compound; space group; case; method; result
Mn2Fe2PtNi3; C2/m; -; PET-OMat-S (machine-learned potential); volume per atom 12.3 Å³/atom
Be2Cd3SSe4; Imm2; -; r²SCAN; volume per atom 23.0 Å³/atom
orthorhombic ZnGeN2; Pna21; uniaxially strained by -1% along [001]; PET-MAD-S 1.6 (machine-learned potential); "E_strained − E_unstrained 1.256 meV/atom; σ (uniaxial, tension positive) -3.473 GPa"
Rh2CuAl; P2/m; -; OFR2; enthalpy of formation -0.37 eV/atom
CoSc2O; R-3m; uniaxially strained by -1% along [0001]; LDA; "DOS near E_F (about ±0.2 eV) 0.682 states/eV per atom; mean Fermi velocity ⟨v_F⟩ 3.155 10⁵ m/s"
Ta7Mo; R-3m; -; revTPSS; calculated band gap 0.00 eV
InB2N3; P63/m; -; rVV10; volume per atom 11.5 Å³/atom
CsK2Cl3; P-3m1; -; CAM-B3LYP; calculated direct gap E_g,dir 9.197 eV